formula  symmetry  method  theoretical smallest direct gap [eV]
La3CuPbS7  P6_3  r2SCAN+SOC  1.107